Calculated properties

At the r2SCAN on HSE06 geometries level, the Va(In)–Ga(Zn) center in ZnGaInO4 (P2/m, monoclinic) (Ga and Zn ordered in rows, charge -1, spin 1/2, on the In site with 6 O at a mean 2.19 Å, about Cs symmetry, nucleus: O with 1 Zn at 2.02 Å and 2 In at 2.22 to 2.23 Å, with the most spin) (remark: in a test radical the isotropic part was over 25% off the all-electron value) shows a ¹⁷O A_iso of -94.3 MHz and an A_dip(¹⁷O) (A∥ = A_iso + 2A_dip) of -117 MHz.
According to RPBE//rev-vdW-DF2, the reaction Mo((CH3)3CN)2(N(CH3)2)2* + H* → Mo((CH3)3CN)2(N(CH3)2)* + HN(CH3)2* on Mo(110) precovered with 4.6 H per nm² (1.75 nm² surface supercell) (remark: the barrier may be too low, as DFT didn't follow the whole path; DFT didn't follow the whole path) has an E_act vs. separately adsorbed reactants of 1.44 eV.
According to r2SCAN+rVV10, the etch step (*Si)Si(OH)3 + H2O(g) → *SiH + Si(OH)4(g) (H2O breaking the last Si-Si back bond; once the site has reacted with 2 H2O) on Si0.5Ge0.5(100)-2×1 with one H saturating the dangling bond of each dimer atom (before its 2.36 Å bond breaks, the reacting Si has bonded neighbors O at 1.63, 1.64, 1.65 Å and Si at 2.36 Å, simulation cell area 1.22 nm²) (remark: one random arrangement of the alloy) has a dipole change Δμ per cell along the outward surface normal (TS minus starting surface) of 0.39 e Å, a charge q on the reacting O at the TS geometry by Hirshfeld partitioning of -0.13 e and a charge q on the reacting H at the TS geometry by Hirshfeld partitioning of 0.12 e.
According to DFT-r2SCAN, vacant O site in a stack of non-crystalline HfO2 between Pt(111) contacts (interface 2, 2.1 Å from the electrode's outermost plane, site bonded to 2 Hf and 1 Pt, 9.9×10¹³ /cm²) (remark: one site in one model; not checked against measurements) has an E_form (EF = electrode Fermi level, μ referenced to molecular O2) of 1.83 eV, a reaction energy for O scavenging from this site by the electrode, interstitial incorporation in its interior (negative = exothermic) of 2.84 eV and a reaction energy for moving this site's oxygen atom to the nearer interface (negative = exothermic) of 0.28 eV.
According to optB88-vdW//rev-vdW-DF2, Ni2Si(0 0 1) surface (Pnma, orthorhombic) (outer planes as cut: Ni/Si/Ni/Ni at depths of 0.0/0.4/1.0/1.7 Å, axes: 5.0 × 3.7 × 7.0 Å) (remark: not checked against measurements) has a γ_surf of 2.1 J/m^2.
According to RPBE on r2SCAN geometries, vacancy-mediated cobalt diffusion in HfN (Fm-3m, cubic) (Hf-site species + V_Hf pair, chemical-potential range cut off by elemental precipitation or spontaneous vacancies, stability against other compounds not imposed) (remark: the same calculation in r2SCAN missed its lab check; diffusion in real samples may be far faster) has an activation energy of diffusion with equilibrium vacancies, Hf-rich of 3.60 eV and an activation energy of diffusion with equilibrium vacancies, N-rich of 2.83 eV.
According to scalar-relativistic r2SCAN, the C + Hg system (two neutral atoms in free space) (projectile: C, target: Hg at rest, energy: lab frame, scattering: classical, potential: repulsive part, state: lowest found) (remark: not checked against measurements) has a nuclear stopping power per unit atomic number density at 106 eV of 32.1 eV Å², a nuclear stopping power per unit atomic number density at 318 eV of 57.5 eV Å², a nuclear stopping power per unit atomic number density at 1060 eV of 96.7 eV Å² and a nuclear stopping power per unit atomic number density at 3180 eV of 135 eV Å².
At the r2SCAN+rVV10 level, orthorhombic Pca2_1 ZrO2 with La and Ga on 3.12% and 3.12% of the cation sites and compensating V_O on 1.56% of the O sites (σ = 0, single SQS configuration, Zr30LaGaO63) shows an effective coordination number around O of 3.3 and a mean bond length at O sites of 2.139 Å.